First-principles data

- H interstitial in amorphous InGaZnO$_4$ (cooling rate 3 K/ps), 168-atom sample no. 3: HISS + transition-state theory with r²SCAN prefactors (remark: a learned potential made the glass; the activation energy is too high, to judge by measurements) activation energy for defect diffusion (charge +1, 100–400 °C) 1.16 eV, Arrhenius pre-exponential of the diffusivity as log10(D$_0$ in cm²/s), q = +1, T = 100–400 °C -1.9